Computed values

Within MACE-MPA-0 (machine-learned potential), LaAlTa2O8 (P2) is found to have a softest optical mode frequency at q = 0 (negative if unstable) of 32.52 cm-1.
cubic SrZrO3 (Pm-3m) was studied in DFT (PBEsol), where its softest optical mode frequency at q = 0 (negative if unstable) equals -84.55 cm-1.
Within DFT (PBEsol), Cs2CuAlCl6 (P-3m1, trigonal) (remark: doubtful) is found to have a softest optical mode frequency at q = 0 (negative if unstable) of 18.29 cm-1.
Within DFT (PBE), CdHgSeTe (R3m, rhombohedral) (1 GPa) is found to have a softest optical mode frequency at q = 0 (negative if unstable) of 23.60 cm-1.